We ran HSE06 on r2SCAN geometries on a Zn atom (neighbours O at 1.92, 1.97, 1.97 and 2.12 Å; nearest metal Ga at 2.84 Å; 5.42 Å from the defect) at an O vacancy holding two H (charge +1; as H2; the missing O was bonded to 1 In, 1 Ga and 1 Zn; nearest metals In at 2.1 Å, Zn at 2.4 Å, Zn at 2.9 Å, Ga at 3.0 Å and Ga at 3.2 Å) in InGaZnO₄ quenched into the amorphous state at 3 K ps⁻¹ (remark: not checked against measurements; a learned potential made the glass; it may ionize in a larger cell; the isotropic part lacks core polarization; this form is never the stable one in HSE06) and found that its isotropic ⁶⁷Zn hyperfine coupling constant is 10.1 MHz, its principal value of A(⁶⁷Zn) with the smallest magnitude is 9.6 MHz, its principal ⁶⁷Zn HFCC (middle in magnitude) is 9.8 MHz and its zinc-67 principal hyperfine parameter A of largest magnitude is 10.8 MHz.